Computed values

1. AuNbS3 [P21/m]: MS0 median energy of optical excitations 3.158 eV
2. ZnPbMg2Te4 [Pm]: r2SCAN median energy of optical excitations 4.375 eV
3. chalcopyrite GaAgSe2 [I-42d]: rSCAN median energy of optical excitations 4.794 eV
4. orthorhombic ZnCu2SiSe4: r2SCAN median energy of optical excitations 5.097 eV
5. MgCdTe2 [Amm2], +3% uniaxial strain along [010]: SOGGA median energy of optical excitations 4.396 eV, strain energy 1.995 meV/atom, uniaxial tensile stress (negative in compression) 0.680 GPa
6. ZnTl2F4 [I4/mmm], +2% biaxial strain in the (001) plane: PBEsol median energy of optical excitations 7.097 eV, strain energy 2.389 meV/atom, half-trace of the in-plane stress tensor (compression negative) 1.394 GPa
7. TiAg2K2Se4 [C222]: r2SCAN median energy of optical excitations 4.756 eV
8. Ba3V2O8 [R-3m]: PBEsol median energy of optical excitations 7.429 eV
9. CTe2 [Cmce]: r2SCAN+rVV10 median energy of optical excitations 2.309 eV
10. MgZnC [F-43m]: mBJ median energy of optical excitations 5.197 eV
11. Ag3LiNa2C6 [R32]: r2SCAN (remark: doubtful: two programs disagree under PBEsol) median energy of optical excitations 5.817 eV
12. RuO4 [C2/c], at 1.5 GPa: LAK median energy of optical excitations 5.009 eV
13. Na2PbSiSe4 [I-42m]: r2SCAN median energy of optical excitations 4.870 eV
14. In2Sc2P3F3 [C2]: PBEsol median energy of optical excitations 2.941 eV
15. Sc2InGa2N5 [I4mm]: PBEsol median energy of optical excitations 5.178 eV
16. CaSiF6 [R-3], -1% uniaxial strain along [0001]: r2SCAN (remark: doubtful: it relaxed to a cell whose proportions differ from the given one's by over 8%) median energy of optical excitations 18.28 eV, strain energy 0.009 meV/atom, uniaxial tensile stress (negative in compression) -0.364 GPa